rev-vdW-DF2 gives cyclo[C(CHCH2)CCHCHCH]* → cyclo[C(CHCH2)CCCHCH]* + H* on the Al-terminated (100) surface of NiAl (remark: this method missed its lab check) an activation barrier relative to the adsorbed reactant of 1.28 eV.
PBEsol on r2SCAN geometries predicts that La on Nb's site in amorphous NbN (mean over sites) (remark: not checked against measurements; a learned potential made the glass; some hops differ from the host atom's; sites were chosen for an easy hop of the host's atom) has a binding energy of the solute–V_Nb pair at neighbouring sites (positive = bound) of 1.09 eV.
r2SCAN+rVV10 predicts that the reaction Cl* + H* → HCl(g) (recombinative desorption) at the two atoms of one dimer (Si-Cl and Si-H) on otherwise H-passivated Ge(001)-2×1 surface with Si as the topmost atomic layer (2.56 nm² supercell) has a ZPE contribution to the reaction energy, taken to the separated products of -0.07 eV.
r2SCAN with semicore states gives an O atom (bonded to 2 Ga and 1 Zn at 1.83 to 1.90 Å) (the lower in coupling of 2 such) in amorphous Ga-Zn-O with Ga:Zn = 1:1 (quenched structure 8, no defects) (remark: such values missed their lab check; a learned potential made the glass; the sign means little, as η is near 1) a C_Q(¹⁷O) of -3.49 MHz.